Computed values

Calculations on LiLaGe (P6<sub>3</sub>/mmc) with r²SCAN yield a formation energy of -0.77 eV/atom.